{"formula": "Au8Sb", "sg": "I4/mmm", "xc": "SevenNet-l3i5 (machine-learned potential)", "remark": "without LO-TO splitting", "highest Γ-point phonon frequency [1/cm]": 105}
{"formula": "MgAg2Cu", "sg": "I-4m2", "xc": "PBEsol", "remark": "without LO-TO splitting", "highest Γ-point phonon frequency [1/cm]": 255}
{"formula": "RuIrNi2Al4", "sg": "R-3m", "xc": "MACE-MPA-0 (machine-learned potential)", "remark": "without LO-TO splitting", "highest Γ-point phonon frequency [1/cm]": 322}
{"formula": "V3W3Mo2", "sg": "Immm", "xc": "PET-OMat-S (machine-learned potential)", "remark": "without LO-TO splitting", "highest Γ-point phonon frequency [1/cm]": 289}
{"formula": "Hf2CrB6", "sg": "P6/mmm", "xc": "SevenNet-0 (machine-learned potential)", "remark": "without LO-TO splitting", "highest Γ-point phonon frequency [1/cm]": 983}
{"formula": "AuCu2Zn", "sg": "Pmm2", "xc": "PBEsol", "remark": "without LO-TO splitting", "highest Γ-point phonon frequency [1/cm]": 218}
{"formula": "TiSTe", "sg": "P2/m", "xc": "rVV10", "remark": "without LO-TO splitting", "highest Γ-point phonon frequency [1/cm]": 336}
{"formula": "Sc2HfIn3", "sg": "P4/mmm", "xc": "PBEsol", "remark": "without LO-TO splitting", "highest Γ-point phonon frequency [1/cm]": 206}
{"formula": "RuZn4", "sg": "I4/m", "xc": "PBEsol", "remark": "without LO-TO splitting", "highest Γ-point phonon frequency [1/cm]": 218}
{"formula": "SrCa2Zn2", "sg": "Cmmm", "xc": "PBEsol", "remark": "without LO-TO splitting", "highest Γ-point phonon frequency [1/cm]": 175}
{"formula": "Mn3FeNi2", "sg": "P4/mmm", "xc": "r2SCAN", "remark": "doubtful: it relaxed to a cell whose proportions differ from the given one's by over 8%; without LO-TO splitting", "highest Γ-point phonon frequency [1/cm]": 293}
{"formula": "CuBSe2", "sg": "Pna21", "xc": "SevenNet-l3i5 (machine-learned potential)", "remark": "without LO-TO splitting", "highest Γ-point phonon frequency [1/cm]": 589}
{"formula": "Co4NiAl3", "sg": "R3m", "xc": "EAM (force field)", "remark": "without LO-TO splitting", "highest Γ-point phonon frequency [1/cm]": 436}
{"formula": "Hf2GaC", "sg": "P63/mmc", "xc": "PBEsol", "remark": "without LO-TO splitting", "highest Γ-point phonon frequency [1/cm]": 611}
{"formula": "Sn2TeS6", "sg": "P-31m", "xc": "rVV10", "remark": "without LO-TO splitting", "highest Γ-point phonon frequency [1/cm]": 306}
{"formula": "LaY4As5", "sg": "C2/m", "xc": "MACE-MPA-0 (machine-learned potential)", "remark": "without LO-TO splitting", "highest Γ-point phonon frequency [1/cm]": 186}
{"formula": "Sc5Co2", "sg": "C2/c", "xc": "PET-OMat-S (machine-learned potential)", "remark": "without LO-TO splitting", "highest Γ-point phonon frequency [1/cm]": 239}
{"formula": "ZrPd2Au", "sg": "I4/mmm", "xc": "EAM (force field)", "remark": "without LO-TO splitting", "highest Γ-point phonon frequency [1/cm]": 196}
{"formula": "Ta2CrSe6", "sg": "C2/m", "xc": "rVV10", "remark": "without LO-TO splitting", "highest Γ-point phonon frequency [1/cm]": 277}
{"formula": "Mg3Sc4Al", "sg": "P4/mmm", "xc": "PBEsol", "remark": "without LO-TO splitting", "highest Γ-point phonon frequency [1/cm]": 275}
{"formula": "MgPb2S2Se", "sg": "P3m1", "xc": "PBEsol", "remark": "without LO-TO splitting", "highest Γ-point phonon frequency [1/cm]": 269}
{"formula": "Sn5GeSe6", "sg": "C2/m", "xc": "PBEsol", "remark": "without LO-TO splitting", "highest Γ-point phonon frequency [1/cm]": 145}
{"formula": "MnFe3PtNi3", "sg": "Imm2", "xc": "PBEsol", "remark": "without LO-TO splitting", "highest Γ-point phonon frequency [1/cm]": 291}
{"formula": "Ti6PtTe2", "sg": "P-62m", "xc": "PET-MAD-S 1.6 (machine-learned potential)", "remark": "without LO-TO splitting", "highest Γ-point phonon frequency [1/cm]": 310}
{"formula": "BiGaSnTe", "sg": "R3m", "xc": "rVV10", "remark": "without LO-TO splitting", "highest Γ-point phonon frequency [1/cm]": 213}
{"formula": "MnCu3Al4", "sg": "P4/mmm", "xc": "SevenNet-l3i5 (machine-learned potential)", "remark": "without LO-TO splitting", "highest Γ-point phonon frequency [1/cm]": 295}
{"formula": "Hf4NbN5", "sg": "I4/m", "xc": "SevenNet-l3i5 (machine-learned potential)", "remark": "without LO-TO splitting", "highest Γ-point phonon frequency [1/cm]": 499}
{"formula": "YHfSb", "sg": "P4/nmm", "xc": "PET-OMat-S (machine-learned potential)", "remark": "without LO-TO splitting", "highest Γ-point phonon frequency [1/cm]": 169}
{"formula": "Ta3TiVC5", "sg": "I4mm", "xc": "PET-OMAD-S (machine-learned potential)", "remark": "without LO-TO splitting", "highest Γ-point phonon frequency [1/cm]": 770}
{"formula": "Pt3Ni4", "sg": "R-3m", "xc": "MEAM (force field)", "remark": "without LO-TO splitting", "highest Γ-point phonon frequency [1/cm]": 298}
{"formula": "Co2PtNi2", "sg": "I4/mmm", "xc": "EAM (force field)", "remark": "without LO-TO splitting", "highest Γ-point phonon frequency [1/cm]": 297}
{"formula": "WCr5", "sg": "C2/m", "xc": "PBEsol", "remark": "without LO-TO splitting", "highest Γ-point phonon frequency [1/cm]": 356}